Simulation summary

According to DFT (r2SCAN), ScUS3 in Cmcm, #63 has an electron density-of-states effective mass of 6.8 m₀, an effective density of states for electrons at T = 300 K of 4.4e+20 cm⁻³, an energy separation to the next conduction band of the same spin of 0.00 eV, an effective mass (holes) of 1.3 m₀, a density of states effective mass of holes of 1.8 m₀ and a hole effective density of states (Nv) at 300 K of 6e+19 cm⁻³.
According to r²SCAN+rVV10, C14H8N4S2 in P21/c, #14 has an electron density-of-states effective mass of 3.2 m₀, an effective density of states for electrons at T = 300 K of 1.4e+20 cm⁻³, an energy separation to the next conduction band of 0.00 eV, an effective mass (holes) of 2.0 m₀, a density of states effective mass of holes of 4.6 m₀ and a hole effective density of states (Nv) at 300 K of 2.5e+20 cm⁻³.
According to DFT (r2SCAN), YAuOS in P2221 has an electron density-of-states effective mass of 1.7 m₀, an effective density of states for electrons at T = 300 K of 5.7e+19 cm⁻³, an energy separation to the next conduction band of 0.08 eV, an effective mass (holes) of 1.3 m₀, a density of states effective mass of holes of 2.2 m₀ and a hole effective density of states (Nv) at 300 K of 8.2e+19 cm⁻³.
According to DFT (r2SCAN), RbTlBe2F8 in C2/m, #12 has an electron density-of-states effective mass of 1.6 m₀, an effective density of states for electrons at T = 300 K of 5.3e+19 cm⁻³, an energy separation to the next conduction band of 4.49 eV, an effective mass (holes) of 14 m₀, a density of states effective mass of holes of 19 m₀ and a hole effective density of states (Nv) at 300 K of 2.1e+21 cm⁻³.
According to DFT (r2SCAN), TlLa(CO3)2 in C2/c has an electron density-of-states effective mass of 8.6 m₀, an effective density of states for electrons at T = 300 K of 6.3e+20 cm⁻³, an energy separation to the next conduction band of 0.00 eV, an effective mass (holes) of 3.8 m₀, a density of states effective mass of holes of 11 m₀ and a hole effective density of states (Nv) at 300 K of 9e+20 cm⁻³.
According to r²SCAN+rVV10, Cs2LiHSe in Amm2, #38 has an electron density-of-states effective mass of 1.9 m₀, an effective density of states for electrons at T = 300 K of 6.7e+19 cm⁻³, an energy separation to the next conduction band of 1.20 eV, an effective mass (holes) of 3.3 m₀, a density of states effective mass of holes of 5.7 m₀ and a hole effective density of states (Nv) at 300 K of 3.4e+20 cm⁻³.
At the r²SCAN+rVV10 level, Sr6Si2NBr in Fm-3m, #225 shows an electron density-of-states effective mass of 0.36 m₀, an effective density of states for electrons at T = 300 K of 5.5e+18 cm⁻³, an energy separation to the next conduction band of 0.00 eV, an effective mass (holes) of 0.12 m₀, a density of states effective mass of holes of 0.33 m₀ and a hole effective density of states (Nv) at 300 K of 4.7e+18 cm⁻³.
At the DFT (r2SCAN) level, BaRuO3 in P3m1, #156 shows an electron density-of-states effective mass of 2.5 m₀, an effective density of states for electrons at T = 300 K of 1e+20 cm⁻³, an energy separation to the next conduction band of the same spin of 0.05 eV, an effective mass (holes) of 4.2 m₀, a density of states effective mass of holes of 8.5 m₀ and a hole effective density of states (Nv) at 300 K of 6.2e+20 cm⁻³.
At the r²SCAN+rVV10 level, Rb3CeSb2Te6 in C2/m shows an electron density-of-states effective mass of 3.1 m₀, an effective density of states for electrons at T = 300 K of 1.4e+20 cm⁻³, an energy separation to the next conduction band of the same spin of 0.00 eV, an exchange splitting between the conduction band minima of the two spin channels of 0.07 eV, a density of states effective mass of holes of 19 m₀ and a hole effective density of states (Nv) at 300 K of 2.1e+21 cm⁻³.
According to DFT (r2SCAN), Sc7Cl12 in R3, #146 has an electron density-of-states effective mass of 7.5 m₀, an effective density of states for electrons at T = 300 K of 5.1e+20 cm⁻³, an energy separation to the next conduction band of the same spin of 0.01 eV, an effective mass (holes) of 34 m₀, a density of states effective mass of holes of 9.8 m₀ and a hole effective density of states (Nv) at 300 K of 7.7e+20 cm⁻³.
At the DFT (r2SCAN) level, Rb2U3OsO12 in C2/m, #12 shows an electron density-of-states effective mass of 11 m₀, an effective density of states for electrons at T = 300 K of 9.6e+20 cm⁻³, an energy separation to the next conduction band of the same spin of 0.00 eV, a density of states effective mass of holes of 20 m₀, a hole effective density of states (Nv) at 300 K of 2.3e+21 cm⁻³ and a spacing between the uppermost valence band and the next one of like spin of 0.56 eV.
According to r²SCAN+U, Ga2V4O9 in C2/c, #15 has an electron density-of-states effective mass of 6.6 m₀, an effective density of states for electrons at T = 300 K of 4.2e+20 cm⁻³, an energy separation to the next conduction band of the same spin of 0.00 eV, an effective mass (holes) of 13 m₀, a density of states effective mass of holes of 13 m₀ and a hole effective density of states (Nv) at 300 K of 1.2e+21 cm⁻³.
At the r²SCAN+rVV10 level, K4ZnCl6 in R-3c, #167 shows an electron density-of-states effective mass of 0.52 m₀, an effective density of states for electrons at T = 300 K of 9.3e+18 cm⁻³, an energy separation to the next conduction band of 0.75 eV, an effective mass (holes) of 7.4 m₀, a density of states effective mass of holes of 12 m₀ and a hole effective density of states (Nv) at 300 K of 1e+21 cm⁻³.
According to DFT (r2SCAN), HgF2 in Fm-3m, #225 has an electron density-of-states effective mass of 0.32 m₀, an effective density of states for electrons at T = 300 K of 4.5e+18 cm⁻³, an effective mass (holes) of 3.9 m₀, a density of states effective mass of holes of 10 m₀, a hole effective density of states (Nv) at 300 K of 8.4e+20 cm⁻³ and an E(VB) − E(VB−1) of 0.00 eV.
According to r²SCAN+rVV10, C10H8Br2CuN2 in C2/c, #15 has an electron density-of-states effective mass of 9.9 m₀, an effective density of states for electrons at T = 300 K of 7.8e+20 cm⁻³, an energy separation to the next conduction band of the same spin of 0.00 eV, an exchange splitting between the conduction band minima of the two spin channels of 0.55 eV, an effective mass (holes) of 5.3 m₀ and a density of states effective mass of holes of 4.1 m₀.
At the r²SCAN+rVV10 level, Cs2CdNp2S6 in C2/m shows an electron density-of-states effective mass of 9.6 m₀, an effective density of states for electrons at T = 300 K of 7.5e+20 cm⁻³, an energy separation to the next conduction band of the same spin of 0.02 eV, an effective mass (holes) of 13 m₀, a density of states effective mass of holes of 13 m₀ and a hole effective density of states (Nv) at 300 K of 1.2e+21 cm⁻³.